Simulation summary

crystal	space group	case	theory	remark	result
Cu2O(100) with 5.6 bridging OH per nm² (a model of copper's native oxide), carrying the product of Ru(EtCp)2 → C14H17Ru* + H* (by C-H scission, and then H2O leaves to the gas, taking the surface's OH with it)	-	reaction Ru(EtCp)(C7H8)* + H2 → RuH(C7H8)* + EtCpH, surface cell area 1.43 nm², p = 10 Pa	transition-state theory on rev-vdW-DF2//r²SCAN+rVV10	not checked against measurements; the precursor's own reaction is doubtful; the reference surface relaxed to a lower form; the surface rearranged as it relaxed	log10 of the net rate per site in s⁻¹ at 150 °C, ignoring competing reactions -20.7; log10 of the net rate per site in s⁻¹ at 250 °C, ignoring competing reactions -15.2; log10 of the net rate per site in s⁻¹ at 350 °C, ignoring competing reactions -11.6; log10 of the net rate per site in s⁻¹ at 450 °C, ignoring competing reactions -9.3
reduced-density amorphous InGaZnO4 (ρ = 5.24 g cm⁻³)	-	In atom (neighbours O at 2.12, 2.18, 2.19, 2.28 and 2.50 Å; H at 1.83 Å; nearest metal Ga at 2.92 Å; 1.83 Å from the defect) at interstitial H (charge -1; as H on metal; nearest metals In at 1.8 Å, Zn at 2.0 Å, Zn at 2.4 Å, Zn at 2.5 Å and In at 3.2 Å)	r2SCAN	not checked against measurements; a learned potential made the glass; usually not the lowest form at this charge; without the cell's charged background, about 0.2 eV higher per unit of positive charge; with the core hole its sign may differ	initial-state ΔBE(In 1s) vs. the In mean in the defect-free film -0.07 eV; initial-state ΔBE(In 1s) vs. the same atom without the defect -0.54 eV
the reaction H2O* + Cl* → HCl* + OH* on Si-terminated MnP-type RhSi(011) (axes b < a < c)	-	-	harmonic transition-state theory on r²SCAN+rVV10//rev-vdW-DF2	the same calculation in rev-vdW-DF2 missed its lab check on barriers	log10(k_rev/s⁻¹) at 300 °C, per site at unit coverages 11.8
aluminum (Al)	-	Pt–vacancy pair (V_{Al}–Pt_{Al}), at the global minimum of its migration energy profile	PBEsol	this method missed its lab check	relaxation volume ΔV_rel -11.7 Å³
a-HfO2 slab with 6.7 surface OH per nm²	-	reaction [C2H5S]* + HfCl4 → Cl* + [C2H5S]HfCl3 at a full inhibitor layer of ethanethiol (bound by EtSH + OH* → C2H5S* + H2O; 3.3 per nm²), less one molecule per cell,, 1.19 nm² surface unit cell	rev-vdW-DF2//r²SCAN+rVV10	not checked against measurements; in the adsorbed product the ligand only bridges to the surface; one patch of a glass that a learned potential made	reaction energy with the products still adsorbed, referenced to the separated reactants -1.27 eV
SiO2/Si(110) stack	-	Si atom (bonded to 3 O at 1.62 to 1.64 Å and 1 Si at 2.41 Å; 1.2 Å from the defect's centre; 4.0 Å into the amorphous SiO2 from the interface) at an O vacancy (charge 0; 3.4 Å into the amorphous SiO2 from the interface) in a stack	r²SCAN ΔSCF on HSE06 geometries	atoms' shifts narrowly missed their lab check; one small model of the interface; the frozen core made Si's shifts 12% too large in test molecules	Si 2p chemical shift relative to the same atom in the absence of the defect -0.69 eV
a free-standing (111) film of 5 cation layers cut from polar orthorhombic (Pca21) Hf0.5Zr0.5O2	-	polar axis c, Hf and Zr in alternate planes, at -1.5% biaxial strain, bare	r²SCAN+rVV10	this method missed its lab check	bulk-referenced out-of-plane strain between cation planes 1 and 2 (labeled from the face with positive bound polarization charge) 0.5 %; bulk-referenced out-of-plane strain between cation planes 2 and 3 (labeled from the face with positive bound polarization charge) 0.7 %; bulk-referenced out-of-plane strain between cation planes 3 and 4 (labeled from the face with positive bound polarization charge) 0.7 %; bulk-referenced out-of-plane strain between cation planes 4 and 5 (labeled from the face with positive bound polarization charge) 0.4 %
gaseous IrHF2⁺	-	quartet, cation of: difluorohydridoiridium	ωB97X-D3(BJ)	-	net atomic charge of iridium in the Hirshfeld scheme 1.00 e; net atomic charge of hydrogen in the Hirshfeld scheme 0.14 e; partial charge per F atom (Hirshfeld) -0.07 e; Hirshfeld spin population on the Ir atom 2.34; Hirshfeld spin population on the H atom 0.01; Hirshfeld spin population ρ_spin of each F 0.33
gas-phase dissociation Rh(Me-amd)(C2H4)⁺ → Rh(Me-amd) + C2H4⁺	-	Me-amd: N,N'-dimethylacetamidinato	ωB97M-V//ωB97X-D3(BJ)	not checked against measurements; a ground state's spin is unsure	ΔE of dissociation at 0 K 5.62 eV
β-Si3N4	P63/m	interstitial Pt, net spin 0 μB at charge 0 and 1 μB at charge -1	DD-r²SCAN	one charge is never the lowest (negative U)	ΔQ in the one-dimensional configuration coordinate diagram (0/-1) 1.71 amu^½ Å; largest atomic displacement between the 0 and -1 charge states 0.17 angstrom
hydrogen transfer from adsorbed CH2C(CH)CH to the Si-terminated (10-11) surface of hexagonal MoSi2 to form adsorbed CHC(CH)CH	-	-	harmonic transition-state theory on optB88-vdW//rev-vdW-DF2	the same calculation in rev-vdW-DF2 missed its lab check on barriers; a much lower path may exist	log10 k_fwd (s⁻¹) at 200 °C 2.7; log10 k_fwd (s⁻¹) at 300 °C 4.5; log10 k_fwd (s⁻¹) at 400 °C 5.8; log10(k_rev/s⁻¹) at 300 °C, per site at unit coverages 5.0
gaseous ZrCl2(NEtMe)	-	name: dichloro(ethylmethylamido)zirconium	ωB97M-V//ωB97X-D3(BJ)	-	Zr 4d component of the MO emptied upon vertical ionization 70 %; Zr 5s component of the MO emptied upon vertical ionization 25 %; hole-orbital weight outside the occupied free-atom shells (vertical ionization) 4 %; root-mean-square (RMS) radius of the orbital from which the electron is removed in vertical ionization 1.6 angstrom
SiH2Cl2 adsorbed on single-layer WSe2 without a substrate	-	coverage 0.66 × 10¹⁴ cm⁻², molecular state	HSE06-D3//r²SCAN+rVV10	not checked against measurements	E_slab+ads − E_slab − E_ads,free -0.57 eV
gas-phase ion-pair formation e⁻ + InCl(NEt2) → In(NEt2)⁺ + Cl⁻ + e⁻	-	-	ωB97M-V//ωB97X-D3(BJ)	not checked against measurements	0 K thermochemical limit for the reaction 5.63 eV
pre-reaction complex of the gas-phase ligand exchange GaF3 + Zn(C2H5)2 → Ga(C2H5)F2 + Zn(C2H5)F	-	total electron spin 0	ωB97M-V//ωB97X-D3(BJ)	not checked against measurements	ΔH_298 with respect to the isolated reactants -51.3 kJ/mol
P-4m2 phase of Si3Ge with arsenic substituted for 3.12% of its germanium atoms (3.8×10²⁰ dopants per cm³)	-	atomically ordered alloy, neutral dopants on a regular lattice, r2SCAN cell of the dopant-free crystal, SOC off	LAK on r²SCAN geometries	not checked against measurements; the sampled k-points may miss some valleys	electron Fermi energy (E_F − E_c) with the donors replaced by host atoms and their electrons compensated by jellium 0.266 eV
wurtzite GaN	P63mc	Sc on Ga's site next to a vacancy of Ga, net spin 2 μB at charge +1 and 3 μB at charge 0	r2SCAN	may be a broken-symmetry spin state; the spin is unsure; the pair isn't bound at some charges; one charge would lose its carrier to a band; this method missed its lab check	donor level (+/0) above E_v -0.07 eV; donor level (+/0) below E_c 2.43 eV
CuI + Al(CH3)3 → Cu(CH3) + Al(CH3)2I (gas-phase ligand exchange)	-	-	collision-limit rate theory on ωB97M-V//ωB97X-D3(BJ)	not checked against measurements; no saddle was found, and the real rate may be far lower; the pair may be trapped as a complex	base-10 logarithm of an upper limit to the limiting high-pressure rate constant k_∞ in cm³ molecule⁻¹ s⁻¹ at 100 °C -13.4; base-10 logarithm of an upper limit to the limiting high-pressure rate constant k_∞ in cm³ molecule⁻¹ s⁻¹ at 200 °C -12.4; base-10 logarithm of an upper limit to the limiting high-pressure rate constant k_∞ in cm³ molecule⁻¹ s⁻¹ at 300 °C -11.8; base-10 logarithm of an upper limit to the limiting high-pressure rate constant k_∞ in cm³ molecule⁻¹ s⁻¹ at 400 °C -11.4
SiHF3* dissociation to SiHF2* + F* at the (211) surface of rhodium	-	-	RPBE//rev-vdW-DF2	it probably has a faster way to split; DFT didn't follow the whole path; the reactant is unbound in this method, so this means little	E_TS − E_IS, with the adsorbed reactant as initial state 0.84 eV
rhombohedral aluminium fluoride	-	B atom occupying an Al lattice site (B_{Al}), under the most favourable growth conditions for the dopant, Δμ_B = 0 eV and Δμ_Al = -3.5 eV relative to the elemental phases	r²SCAN with HSE06 band edges + a polaron self-interaction correction	not checked against measurements	defect formation energy ΔH_D,q (q = +1, E_F = E_V) -0.59 eV
TiCpCl3 adsorbed on Si-terminated C49-TiSi2(021) (axes a < c < b)	-	-	r²SCAN+rVV10//rev-vdW-DF2	the same calculation in rev-vdW-DF2 missed its lab check on binding energies	harmonic Gibbs free energy of adsorption at 10 Pa and 200 °C 0.58 eV; harmonic Gibbs free energy of adsorption at 10 Pa and 300 °C 0.85 eV; harmonic Gibbs free energy of adsorption at 10 Pa and 400 °C 1.11 eV
tetragonal P42/nmc ZrO2 with Ti substituting 6.25% of the cations	-	fully relaxed, single Zr30Ti2O64 SQS	r²SCAN+rVV10	-	mean atomic charge of Ti from Bader analysis 2.33 e; mean atomic charge of Zr from Bader analysis 2.70 e; mean atomic charge of O from Bader analysis -1.34 e
gaseous BHEt2	-	name: diethylborane	ωB97M-V//ωB97X-D3(BJ)	-	C 2p component of the MO emptied upon vertical ionization 60 %; H 1s component of the MO emptied upon vertical ionization 21 %; B 2p component of the MO emptied upon vertical ionization 16 %; root-mean-square (RMS) radius of the orbital from which the electron is removed in vertical ionization 2.0 angstrom
silicon (Si)	-	interstitial Hf (Hf_{i}) diffusion, path: the lowest for long-range travel, charge +1	HSE06	a change of spin could lower the barrier; the same calculation in r2SCAN missed its lab check	lowest principal value of the elastic dipole difference, saddle point minus orientation-averaged ground state (positive = expansive) -2.0 eV; intermediate principal value of the saddle-point elastic dipole tensor relative to the orientation-averaged ground state (positive = expansive) 9.7 eV; highest principal value of the activation elastic dipole tensor (saddle point minus orientation-averaged ground state, positive for expansion) 9.7 eV